When the S_N-Zr_Al complex in wurtzite aluminum nitride (charge -1, spin 1/2, about C1 symmetry, nucleus: S with 3 Al at 2.18 to 2.19 Å and 1 Zr at 2.42 Å, part of the defect, 2.42 Å from the atom with the most spin) is calculated with PBEsol on HSE06 geometries (remark: the ground state is unsure; the isotropic part lacks core polarization), the isotropic component of the sulfur-33 hyperfine interaction is -8.33 MHz and the anisotropic ³³S hyperfine parameter b (A∥ = a + 2b) is -0.29 MHz.

We ran r2SCAN on HSE06 geometries on the S_Si-Ni_i complex in diamond cubic silicon [Fd-3m] (charge +1, spin 1/2, about C1 symmetry, nucleus: S with 1 Ni at 2.22 Å and 3 Si at 2.29 to 2.49 Å, part of the defect, 2.22 Å from the atom with the most spin) (remark: the isotropic part lacks core polarization) and found that its isotropic component of the sulfur-33 hyperfine interaction is 177 MHz and its anisotropic ³³S hyperfine parameter b (A∥ = a + 2b) is 3.37 MHz.

We ran PBEsol on HSE06 geometries on the S_O-W_Hf complex in monoclinic hafnium dioxide [P21/c] (charge -1, spin 3/2, on the O site with 3 Hf at a mean 2.08 Å, about C1 symmetry, nucleus: S with 1 W at 2.29 Å and 2 Hf at 2.40 to 2.49 Å, part of the defect, 2.29 Å from the atom with the most spin) (remark: the isotropic part lacks core polarization) and found that its isotropic component of the sulfur-33 hyperfine interaction is -2.23 MHz and its anisotropic ³³S hyperfine parameter b (A∥ = a + 2b) is -0.97 MHz.

We ran DD-PBE0 on HSE06 geometries on the S_O-V_O complex in α-quartz silicon dioxide [P3221] (charge -1, spin 1/2, about C1 symmetry, nucleus: S with 2 Si at 2.07 to 2.15 Å, part of the defect, 2.15 Å from the atom with the most spin) (remark: a lower, rearranged state exists; the isotropic part lacks core polarization) and found that its isotropic component of the sulfur-33 hyperfine interaction is -3.54 MHz and its anisotropic ³³S hyperfine parameter b (A∥ = a + 2b) is 1.02 MHz.